Simulation summary

## reduced-density amorphous InGaZnO4 (ρ = 5.53 g cm⁻³), In atom (with a share of the trapped electrons; neighbours O at 2.08, 2.18 and 2.18 Å; nearest metal In at 2.87 Å; 2.18 Å from the defect) at an O vacancy (charge 0; the missing O was bonded to 3 In and 1 Ga; nearest metals In at 2.2 Å, Ga at 2.2 Å, In at 2.4 Å, In at 2.8 Å and In at 3.0 Å)
HSE06 on r2SCAN geometries results
remark: such values missed their lab check, which had only other elements; a learned potential made the glass
¹¹⁵In NQCC (C_Q): -341 MHz
asymmetry parameter of the nuclear quadrupole interaction: 0.28